Relaxed structures from a DFT study of the reaction O-H* + SiH2I2 → O-SiH2I* + HI (first ligand exchange) on amorphous InGaZnO4 with 6.9 OH per nm²

They can include metastable forms, forms that only their symmetry keeps from distorting, and reference structures, such as a clean host or a free molecule. Many lattices were held, and may come from another functional. Learned potentials proposed many of the starting structures, and made any amorphous part.

A slab (12 Ga, 14 H, 12 In, 55 O and 12 Zn atoms), relaxed in r2SCAN+rVV10 with the first 49 atoms held:
105
Lattice="10.829 0 0 0.3179 10.7511 0 0 0 27.5" pbc="T T F"
H 6.159 1.301 6.038
H 9.985 6.903 6
O 6.706 1.677 6.732
H 1.832 8.44 6.737
O 10.09 6.826 6.95
O 8.868 9.608 7.05
H 6.772 5.285 7.134
O 2.513 8.651 7.381
H 3.297 10.146 7.561
Zn 3.717 7.121 7.902
Zn 6.086 3.032 8.03
O 6.423 4.947 7.963
O 2.601 5.678 8.016
In 7.698 0.346 8.124
Zn 0.766 6.134 8.088
Ga 9.493 8.29 8.071
O 3.888 10.652 8.162
O 5.386 7.717 8.442
O 4.489 2.702 9.114
O 0.259 7.92 9.051
O 1.716 3.176 9.243
Zn 1.709 9.127 9.236
Ga 4.83 9.322 9.173
O 7.258 2.042 9.269
In 2.622 1.39 9.402
H 9.552 5.044 9.396
O 10.501 5.272 9.447
O 8.415 7.617 9.45
O 6.345 10.305 9.376
In 3.377 4.463 9.578
In 6.727 6.307 9.645
O 9.246 10.39 9.787
O 0.994 0.127 9.881
O 3.435 8.628 10.243
In 5.629 1.426 10.6
O 8.09 4.944 10.619
O 4.987 5.459 10.582
Ga 10.218 0.599 10.681
O 9.913 2.411 10.734
Zn 8.079 2.971 10.749
In 10.23 7.105 10.838
In 7.68 9.351 10.783
In 0.573 3.853 10.89
O 3.678 0.929 11.12
O 2.184 5.177 11.183
Zn 4.381 7.154 11.381
O 6.286 7.765 11.385
O 6.467 2.804 11.964
Zn 2.419 8.978 11.968
O 0.567 8.508 11.879
O 6.584 0.073 11.979
O 1.539 2.363 12.125
O 10.404 5.534 12.221
Zn 5.665 4.575 12.299
Ga 8.676 4.974 12.444
O 8.773 8.313 12.443
O 9.953 0.348 12.529
Ga 2.893 1.194 12.872
O 3.295 7.317 12.904
Ga 7.12 7.545 13.095
Ga 10.281 9.337 13.09
O 8.902 3.289 13.211
O 7.175 5.71 13.227
In 2.287 5.433 13.285
O 3.038 10.106 13.334
In 10.753 2.179 13.457
In 6.538 1.261 13.606
O 4.251 4.611 13.67
O 4.446 1.646 13.896
O 5.996 8.496 14.19
Zn 4.093 8.61 14.154
O 1.636 1.341 14.469
O 0.954 4.072 14.542
Ga 4.721 3.243 14.781
O 1.308 6.608 14.842
O 10.813 9.627 14.839
O 6.592 2.937 15.034
Ga 8.396 3.352 15.023
O 7.427 0.049 15.084
Zn 1.901 10.295 15.2
H 1.859 7.282 15.3
O 8.373 7.921 15.449
O 9.748 2.114 15.47
O 9.104 4.934 15.579
Ga 7.021 9.182 15.577
Zn 9.232 0.308 15.747
O 2.914 8.679 15.747
Ga 0.194 5.362 15.77
In 1.481 2.56 16.117
Zn 10.279 8.414 16.24
O 3.61 3.178 16.299
Ga 8.456 6.398 16.526
H 3.397 8.751 16.58
H 3.692 3.94 16.884
O 1.416 0.664 17.033
O 10.287 6.682 16.978
O 6.046 9.071 17.115
O 0.965 4.289 17.211
O 9.968 10.039 17.367
H 0.634 0.404 17.543
O 7.053 6.131 17.604
H 5.938 9.919 17.555
H 6.579 6.97 17.709
H 0.483 4.336 18.044
H 9.315 9.964 18.07

A slab (12 Ga, 15 H, 1 I, 12 In, 55 O, 1 Si and 12 Zn atoms), relaxed in r2SCAN+rVV10 with the first 49 atoms held:
108
Lattice="10.829 0 0 0.3179 10.7511 0 0 0 27.5" pbc="T T F"
H 6.159 1.301 6.038
H 9.985 6.903 6
O 6.706 1.677 6.732
H 1.831 8.44 6.737
O 10.09 6.826 6.95
O 8.868 9.608 7.05
H 6.772 5.285 7.134
O 2.513 8.651 7.381
H 3.297 10.146 7.561
Zn 3.717 7.121 7.902
Zn 6.086 3.032 8.03
O 6.423 4.947 7.963
O 2.601 5.678 8.016
In 7.698 0.346 8.124
Zn 0.766 6.134 8.088
Ga 9.493 8.29 8.071
O 3.888 10.652 8.162
O 5.386 7.717 8.442
O 4.489 2.702 9.114
O 0.259 7.92 9.051
O 1.716 3.176 9.243
Zn 1.709 9.127 9.236
Ga 4.83 9.322 9.173
O 7.258 2.042 9.269
In 2.622 1.39 9.402
H 9.552 5.044 9.396
O 10.501 5.272 9.447
O 6.345 10.305 9.376
O 8.415 7.617 9.45
In 3.377 4.463 9.578
In 6.727 6.307 9.645
O 9.246 10.389 9.787
O 0.994 0.127 9.881
O 3.435 8.629 10.243
In 5.629 1.426 10.6
O 8.09 4.944 10.619
O 4.987 5.459 10.582
Ga 10.218 0.599 10.681
O 9.913 2.411 10.734
Zn 8.079 2.971 10.749
In 10.23 7.105 10.838
In 7.68 9.351 10.783
In 0.573 3.853 10.89
O 3.678 0.929 11.12
O 2.184 5.177 11.183
Zn 4.381 7.154 11.381
O 6.287 7.765 11.385
O 6.467 2.804 11.964
Zn 2.419 8.977 11.968
O 0.561 8.51 11.886
O 6.568 0.065 11.979
O 1.544 2.361 12.122
O 10.402 5.531 12.217
Zn 5.668 4.575 12.295
Ga 8.679 4.962 12.45
O 9.962 0.345 12.529
O 8.764 8.314 12.465
Ga 2.905 1.195 12.874
O 3.305 7.319 12.908
Ga 7.11 7.532 13.078
Ga 10.28 9.338 13.11
O 8.906 3.281 13.225
O 7.178 5.704 13.226
In 2.301 5.424 13.283
O 3.062 10.1 13.335
In 10.762 2.173 13.459
In 6.566 1.276 13.593
O 4.267 4.619 13.67
O 4.464 1.658 13.885
O 6.019 8.453 14.237
Zn 4.114 8.611 14.15
O 1.651 1.334 14.463
O 0.979 4.064 14.538
Ga 4.744 3.25 14.78
O 1.315 6.602 14.824
O 10.825 9.611 14.855
O 7.507 0.023 14.999
O 6.613 2.941 15.018
Ga 8.421 3.348 15.05
Zn 1.904 10.291 15.195
H 1.857 7.293 15.268
O 9.784 2.118 15.478
O 9.136 4.943 15.571
O 8.401 7.929 15.604
Ga 7.081 9.192 15.56
O 2.912 8.663 15.736
Zn 9.25 0.324 15.808
Ga 0.227 5.352 15.768
In 1.51 2.551 16.114
O 3.621 3.221 16.289
Zn 10.32 8.416 16.298
H 4.54 0.797 16.574
Ga 8.516 6.364 16.6
H 3.311 8.687 16.612
H 3.69 3.996 16.86
O 1.481 0.655 17.032
O 10.348 6.663 17.006
O 6.111 9.376 17.108
O 0.992 4.275 17.209
O 10.079 10.058 17.394
H 0.694 0.391 17.537
Si 5.214 0.032 17.644
O 7.136 5.955 17.667
H 6.652 6.753 17.911
H 0.506 4.322 18.039
H 9.443 10.07 18.118
I 7.026 1.54 18.458
H 4.662 10.567 18.818

A slab (12 Ga, 15 H, 1 I, 12 In, 55 O, 1 Si and 12 Zn atoms), relaxed in r2SCAN+rVV10 with the first 49 atoms held:
108
Lattice="10.829 0 0 0.3179 10.7511 0 0 0 27.5" pbc="T T F"
H 6.159 1.301 6.038
H 9.985 6.903 6
O 6.706 1.677 6.732
H 1.831 8.44 6.737
O 10.09 6.826 6.95
O 8.868 9.608 7.05
H 6.772 5.285 7.134
O 2.513 8.651 7.381
H 3.297 10.146 7.561
Zn 3.717 7.121 7.902
Zn 6.086 3.032 8.03
O 6.423 4.947 7.963
O 2.601 5.678 8.016
In 7.698 0.346 8.124
Zn 0.766 6.134 8.088
Ga 9.493 8.29 8.071
O 3.888 10.652 8.162
O 5.386 7.717 8.442
O 4.489 2.702 9.114
O 0.259 7.92 9.051
O 1.716 3.176 9.243
Zn 1.709 9.127 9.236
Ga 4.83 9.322 9.173
O 7.258 2.042 9.269
In 2.622 1.39 9.402
H 9.552 5.044 9.396
O 10.501 5.272 9.447
O 6.345 10.305 9.376
O 8.415 7.617 9.45
In 3.377 4.463 9.578
In 6.727 6.307 9.645
O 9.246 10.389 9.787
O 0.994 0.127 9.881
O 3.435 8.629 10.243
In 5.629 1.426 10.6
O 8.09 4.944 10.619
O 4.987 5.459 10.582
Ga 10.218 0.599 10.681
O 9.913 2.411 10.734
Zn 8.079 2.971 10.749
In 10.23 7.105 10.838
In 7.68 9.351 10.783
In 0.573 3.853 10.89
O 3.678 0.929 11.12
O 2.184 5.177 11.183
Zn 4.381 7.154 11.381
O 6.287 7.765 11.385
O 6.467 2.804 11.964
Zn 2.419 8.977 11.968
O 0.555 8.514 11.888
O 6.583 0.07 11.978
O 1.54 2.361 12.123
O 10.403 5.537 12.217
Zn 5.663 4.568 12.301
Ga 8.676 4.979 12.443
O 9.955 0.347 12.534
O 8.755 8.306 12.492
Ga 2.896 1.189 12.873
O 3.312 7.323 12.908
Ga 7.083 7.534 13.073
Ga 10.273 9.339 13.112
O 8.904 3.299 13.215
O 7.174 5.706 13.228
In 2.314 5.431 13.284
O 3.049 10.104 13.326
In 10.755 2.186 13.46
In 6.558 1.264 13.607
O 4.263 4.602 13.678
O 4.462 1.642 13.883
O 6.013 8.424 14.245
Zn 4.096 8.616 14.18
O 1.624 1.328 14.463
O 0.975 4.068 14.533
Ga 4.728 3.23 14.788
O 1.33 6.613 14.815
O 10.76 9.6 14.877
O 7.445 0.005 15.047
O 6.609 2.943 15.043
Ga 8.41 3.391 15.03
Zn 1.872 10.292 15.207
H 1.856 7.305 15.277
O 9.741 2.136 15.475
O 9.119 5.008 15.534
Ga 0.236 5.376 15.747
O 2.876 8.693 15.736
Ga 6.893 9.242 15.664
Zn 9.215 0.328 15.751
O 8.219 8.016 16.031
In 1.506 2.551 16.117
O 3.633 3.095 16.305
Zn 10.237 8.484 16.387
H 3.415 8.823 16.531
Ga 8.561 6.346 16.701
H 3.739 3.855 16.905
O 5.575 9.541 16.884
O 1.412 0.667 17.034
O 10.385 6.696 16.998
H 5.497 10.473 17.111
O 0.964 4.284 17.184
O 10.019 10.16 17.431
H 0.619 0.423 17.538
I 4.152 6.22 17.811
H 0.548 4.369 18.047
O 7.497 5.644 17.98
H 9.357 10.112 18.127
Si 6.358 6.216 18.952
H 6.56 7.626 19.356
H 6.184 5.33 20.121

A slab (12 Ga, 15 H, 1 I, 12 In, 55 O, 1 Si and 12 Zn atoms), relaxed in r2SCAN+rVV10 with the first 49 atoms held:
108
Lattice="10.829 0 0 0.3179 10.7511 0 0 0 27.5" pbc="T T F"
H 6.159 1.301 6.038
H 9.985 6.903 6
O 6.706 1.677 6.732
H 1.831 8.44 6.737
O 10.09 6.826 6.95
O 8.868 9.608 7.05
H 6.772 5.285 7.134
O 2.513 8.651 7.381
H 3.297 10.146 7.561
Zn 3.717 7.121 7.902
Zn 6.086 3.032 8.03
O 6.423 4.947 7.963
O 2.601 5.678 8.016
In 7.698 0.346 8.124
Zn 0.766 6.134 8.088
Ga 9.493 8.29 8.071
O 3.888 10.652 8.162
O 5.386 7.717 8.442
O 4.489 2.702 9.114
O 0.259 7.92 9.051
O 1.716 3.176 9.243
Zn 1.709 9.127 9.236
Ga 4.83 9.322 9.173
O 7.258 2.042 9.269
In 2.622 1.39 9.402
H 9.552 5.044 9.396
O 10.501 5.272 9.447
O 6.345 10.305 9.376
O 8.415 7.617 9.45
In 3.377 4.463 9.578
In 6.727 6.307 9.645
O 9.246 10.389 9.787
O 0.994 0.127 9.881
O 3.435 8.629 10.243
In 5.629 1.426 10.6
O 8.09 4.944 10.619
O 4.987 5.459 10.582
Ga 10.218 0.599 10.681
O 9.913 2.411 10.734
Zn 8.079 2.971 10.749
In 10.23 7.105 10.838
In 7.68 9.351 10.783
In 0.573 3.853 10.89
O 3.678 0.929 11.12
O 2.184 5.177 11.183
Zn 4.381 7.154 11.381
O 6.287 7.765 11.385
O 6.467 2.804 11.964
Zn 2.419 8.977 11.968
O 0.563 8.508 11.886
O 6.57 0.066 11.979
O 1.544 2.361 12.122
O 10.401 5.529 12.217
Zn 5.667 4.574 12.296
O 9.964 0.345 12.529
Ga 8.678 4.961 12.451
O 8.765 8.315 12.46
Ga 2.905 1.197 12.875
O 3.305 7.32 12.909
Ga 7.111 7.533 13.08
Ga 10.281 9.338 13.109
O 8.904 3.278 13.223
O 7.177 5.705 13.226
In 2.301 5.426 13.284
O 3.055 10.103 13.336
In 10.763 2.174 13.46
In 6.566 1.28 13.591
O 4.264 4.615 13.67
O 4.464 1.657 13.887
O 6.014 8.462 14.229
Zn 4.107 8.617 14.152
O 1.653 1.341 14.466
O 0.978 4.068 14.537
Ga 4.742 3.249 14.784
O 1.306 6.61 14.82
O 10.826 9.615 14.853
O 7.51 0.031 15
O 6.61 2.94 15.024
Ga 8.418 3.345 15.048
Zn 1.9 10.297 15.196
H 1.851 7.297 15.265
O 9.785 2.121 15.481
Ga 7.088 9.196 15.545
O 9.132 4.942 15.56
O 8.405 7.927 15.556
O 2.905 8.666 15.736
Zn 9.254 0.325 15.809
Ga 0.221 5.356 15.763
In 1.505 2.558 16.118
O 3.62 3.217 16.293
Zn 10.317 8.414 16.287
H 4.556 0.782 16.597
Ga 8.501 6.369 16.57
H 3.3 8.683 16.615
H 3.699 3.986 16.871
O 1.473 0.661 17.034
O 10.33 6.664 16.999
O 6.134 9.356 17.107
O 0.987 4.285 17.208
O 10.072 10.049 17.39
H 0.691 0.396 17.543
O 7.095 5.99 17.611
Si 5.23 0.003 17.659
H 6.626 6.799 17.846
H 0.5 4.333 18.037
H 9.435 10.057 18.113
I 7.036 1.504 18.495
H 4.675 10.52 18.827

A slab (12 Ga, 15 H, 1 I, 12 In, 55 O, 1 Si and 12 Zn atoms), relaxed in r2SCAN+rVV10 with the first 49 atoms held:
108
Lattice="10.829 0 0 0.3179 10.7511 0 0 0 27.5" pbc="T T F"
H 6.159 1.301 6.038
H 9.985 6.903 6
O 6.706 1.677 6.732
H 1.832 8.44 6.737
O 10.09 6.826 6.95
O 8.868 9.608 7.05
H 6.772 5.285 7.134
O 2.513 8.651 7.381
H 3.297 10.146 7.561
Zn 3.717 7.121 7.902
Zn 6.086 3.032 8.03
O 6.423 4.947 7.963
O 2.601 5.678 8.016
In 7.698 0.346 8.124
Zn 0.766 6.134 8.088
Ga 9.493 8.29 8.071
O 3.888 10.652 8.162
O 5.386 7.717 8.442
O 4.489 2.702 9.114
O 0.259 7.92 9.051
O 1.716 3.176 9.243
Zn 1.709 9.127 9.236
Ga 4.83 9.322 9.173
O 7.258 2.042 9.269
In 2.622 1.39 9.402
H 9.552 5.044 9.396
O 10.501 5.272 9.447
O 8.415 7.617 9.45
O 6.345 10.305 9.376
In 3.377 4.463 9.578
In 6.727 6.307 9.645
O 9.246 10.39 9.787
O 0.994 0.127 9.881
O 3.435 8.628 10.243
In 5.629 1.426 10.6
O 8.09 4.944 10.619
O 4.987 5.459 10.582
Ga 10.218 0.599 10.681
O 9.913 2.411 10.734
Zn 8.079 2.971 10.749
In 10.23 7.105 10.838
In 7.68 9.351 10.783
In 0.573 3.853 10.89
O 3.678 0.929 11.12
O 2.184 5.177 11.183
Zn 4.381 7.154 11.381
O 6.286 7.765 11.385
O 6.467 2.804 11.964
Zn 2.419 8.978 11.968
O 0.555 8.515 11.887
O 6.583 0.07 11.979
O 1.543 2.363 12.125
O 10.403 5.537 12.216
Zn 5.664 4.569 12.3
Ga 8.677 4.978 12.442
O 9.956 0.347 12.535
O 8.756 8.307 12.492
Ga 2.899 1.19 12.874
O 3.311 7.322 12.908
Ga 7.086 7.534 13.073
Ga 10.275 9.34 13.113
O 8.904 3.299 13.214
O 7.175 5.706 13.228
In 2.316 5.43 13.285
O 3.054 10.103 13.325
In 10.756 2.186 13.46
In 6.563 1.268 13.606
O 4.265 4.6 13.678
O 4.464 1.642 13.886
O 6.017 8.424 14.245
Zn 4.101 8.617 14.177
O 1.624 1.325 14.463
O 0.98 4.069 14.536
Ga 4.731 3.23 14.791
O 1.332 6.613 14.822
O 10.768 9.6 14.878
O 7.45 0.01 15.045
O 6.611 2.947 15.042
Ga 8.413 3.394 15.031
Zn 1.88 10.29 15.208
H 1.863 7.303 15.282
O 9.742 2.137 15.472
O 9.127 5.01 15.531
Zn 9.221 0.328 15.749
O 2.886 8.691 15.737
Ga 6.903 9.246 15.658
Ga 0.24 5.376 15.754
O 8.234 8.02 16.007
In 1.511 2.549 16.116
O 3.633 3.103 16.307
Zn 10.245 8.481 16.386
H 3.429 8.816 16.53
Ga 8.559 6.351 16.689
H 3.73 3.869 16.901
O 5.591 9.529 16.888
O 1.42 0.665 17.035
O 10.382 6.694 17.008
H 5.513 10.458 17.128
O 0.961 4.277 17.187
O 10.021 10.158 17.428
H 0.629 0.421 17.541
O 7.447 5.652 17.927
I 4.086 6.219 17.887
H 0.554 4.366 18.054
H 9.36 10.112 18.126
Si 6.339 6.22 18.936
H 6.556 7.628 19.339
H 6.207 5.329 20.107

A slab (12 Ga, 15 H, 1 I, 12 In, 55 O, 1 Si and 12 Zn atoms), relaxed in r2SCAN+rVV10 with the first 49 atoms held:
108
Lattice="10.829 0 0 0.3179 10.7511 0 0 0 27.5" pbc="T T F"
H 6.159 1.301 6.038
H 9.985 6.903 6
O 6.706 1.677 6.732
H 1.831 8.44 6.737
O 10.09 6.826 6.95
O 8.868 9.608 7.05
H 6.772 5.285 7.134
O 2.513 8.651 7.381
H 3.297 10.146 7.561
Zn 3.717 7.121 7.902
Zn 6.086 3.032 8.03
O 6.423 4.947 7.963
O 2.601 5.678 8.016
In 7.698 0.346 8.124
Zn 0.766 6.134 8.088
Ga 9.493 8.29 8.071
O 3.888 10.652 8.162
O 5.386 7.717 8.442
O 4.489 2.702 9.114
O 0.259 7.92 9.051
O 1.716 3.176 9.243
Zn 1.709 9.127 9.236
Ga 4.83 9.322 9.173
O 7.258 2.042 9.269
In 2.622 1.39 9.402
H 9.552 5.044 9.396
O 10.501 5.272 9.447
O 6.345 10.305 9.376
O 8.415 7.617 9.45
In 3.377 4.463 9.578
In 6.727 6.307 9.645
O 9.246 10.389 9.787
O 0.994 0.127 9.881
O 3.435 8.629 10.243
In 5.629 1.426 10.6
O 8.09 4.944 10.619
O 4.987 5.459 10.582
Ga 10.218 0.599 10.681
O 9.913 2.411 10.734
Zn 8.079 2.971 10.749
In 10.23 7.105 10.838
In 7.68 9.351 10.783
In 0.573 3.853 10.89
O 3.678 0.929 11.12
O 2.184 5.177 11.183
Zn 4.381 7.154 11.381
O 6.287 7.765 11.385
O 6.467 2.804 11.964
Zn 2.419 8.977 11.968
O 0.557 8.513 11.886
O 6.581 0.07 11.981
O 1.543 2.362 12.122
O 10.403 5.533 12.216
Zn 5.662 4.57 12.3
Ga 8.678 4.97 12.446
O 9.957 0.346 12.532
O 8.759 8.309 12.485
Ga 2.901 1.194 12.876
O 3.309 7.32 12.907
Ga 7.095 7.528 13.067
Ga 10.28 9.338 13.116
O 8.903 3.29 13.222
O 7.174 5.702 13.224
In 2.305 5.427 13.285
O 3.052 10.103 13.331
In 10.757 2.181 13.458
In 6.573 1.277 13.602
O 4.264 4.608 13.68
O 4.467 1.646 13.889
O 6.015 8.44 14.224
Zn 4.099 8.616 14.165
O 1.634 1.332 14.463
O 0.972 4.07 14.535
Ga 4.741 3.235 14.788
O 1.317 6.612 14.814
O 10.794 9.602 14.87
O 7.485 0.023 15.033
O 6.617 2.943 15.038
Ga 8.42 3.39 15.045
Zn 1.889 10.289 15.205
H 1.853 7.295 15.277
O 9.762 2.138 15.484
O 9.125 5.001 15.547
Ga 6.98 9.226 15.589
O 2.901 8.672 15.741
Zn 9.248 0.327 15.78
Ga 0.223 5.376 15.757
O 8.301 8.001 15.881
In 1.491 2.554 16.116
O 3.627 3.156 16.3
Zn 10.272 8.467 16.377
H 3.398 8.79 16.559
Ga 8.532 6.354 16.704
H 3.72 3.898 16.91
O 5.677 9.539 16.851
O 1.461 0.663 17.032
O 10.372 6.685 17.012
O 0.982 4.287 17.197
O 10.086 10.144 17.421
H 0.671 0.399 17.534
O 7.275 5.704 17.802
H 0.507 4.344 18.033
H 5.981 0.987 18.085
H 9.448 10.074 18.145
Si 5.762 10.366 18.223
H 6.934 6.393 18.384
H 4.476 10.335 18.946
I 7.396 9.214 19.73
